Q: What does r²SCAN+rVV10 give for Ba4SiAs4 (P-43n)?
A: The density is 4.92 g cm⁻³, the energy relative to competing phases is -31 meV atom⁻¹ and the cohesive energy Ec is 4.12 eV atom⁻¹.

Q: What does r²SCAN+rVV10, for its lowest face give for manganese titanium selenide (Mn₂TiSe₆) (P3̄m1)?
A: The surface energy γ is 0.18 J m-2 and the electron work function is 5.33 eV.

Task: estimate the r²SCAN+U result for bismuth titanium niobium oxide (BiTiNbO₆) (P1).
Answer: incompressibility 117 GPa

Task: estimate the r2SCAN result for calcium tin selenide (Ca₃SnSe₄) (Cmmm).
Answer: calculated band gap Eg 2.1 eV

Q: What does an independent-particle absorption spectrum (r²SCAN, shifted to HSE06's gap) give for strontium aluminum phosphide (Sr₃Al₂P₄) (C2/c) (gap: HSE06, wavelength: 589, thickness: 500)?
A: The calculated absorption onset offset E_onset − Eg is 0.60 eV, the index of refraction n for 589 nm light is 3.04 and the refractive-index anisotropy at 589 nm is 0.136.

Q: What does the study of adsorption in HSE06+D4 (starting from r²SCAN's structures) give for the (001) surface of SrPd2Zn2 (I4/mmm)?
A: The H adsorption energy (HSE06+D4) is -0.513 eV.

Q: What does the study of doping limits (r²SCAN, against HSE06's band edges) give for ordered LiTa₀.₁₂₅Nb₀.₈₇₅O₃ (R3)?
A: The E_pin(p-type) − E_VBM is 2.29 eV and the n-type doping limit below the conduction band minimum is 0.72 eV.

Task: estimate the r²SCAN+rVV10 result for CrOF (Pmmn).
Answer: interlayer slip barrier per unit area 14.12 meV Å⁻²

When Dy2O3 (Ia-3) is measured, the density is 8.16 g/cm³.
Task: estimate the r2SCAN result for B-type dysprosium oxide.
Answer: density 9.04 g cm⁻³ and energy relative to competing phases 29 meV atom⁻¹

Task: estimate the r2SCAN result for Ti4N (Cmmm).
Answer: E_f -0.8 eV atom⁻¹

Task: estimate the r²SCAN+rVV10 result for C₄O₂N₁₀ (P2₁/c).
Answer: G 5 GPa and Young's modulus (Y) 13 GPa

Task: estimate the r2SCAN result for the (111̄) surface of ordered CdGeAs₀.₅P₁.₅ (C2).
Answer: γ_surf 0.7 J m-2